{"compound": "4H-SiC", "system": "Al_Si–Be_Si complex, 4H polytype, charge -1, spin 1, on the hexagonal site of Si and the hexagonal site of Si, about C1 symmetry, nucleus: C with 3 Si at 1.85 to 1.87 Å and 1 Al at 2.01 Å, 5.46 Å from the atom with the most spin", "method": "HSE06 hybrid DFT", "remark": "the ground state is unsure", "isotropic HFCC for ¹³C [MHz]": 7.31, "dipolar part of the ¹³C hyperfine interaction, (A∥ − A_iso)/2 [MHz]": 5.74, "site spin magnetisation (Voronoi-cell integration) [electrons]": 0.108, "integrated s spin density inside the atomic PAW sphere [electrons]": 0.004, "net p-electron spin within the atom's projector augmented-wave sphere [electrons]": 0.065}